Ag₄SnSiS₂Te₄ in Cm by r2SCAN+D3(BJ) (remark: doubtful: it includes the strain energy of another functional's geometry) → E_mix (ref. Ag₂SnSTe₂ and Ag₂SiSTe₂, both Cmc21) -4.567 meV atom⁻¹